## m-HfO2, Ba_{Hf}-W_{Hf} associate, charge -2, spin 1, about C1 symmetry, nucleus: Hf with 7 O at 2.04 to 2.24 Å, 3.35 Å from the atom with the most spin
hybrid DFT (HSE06) results
N↑ − N↓ in the atom's Voronoi cell: 0.005 electrons
integrated d spin density inside the atomic PAW sphere: 0.004 electrons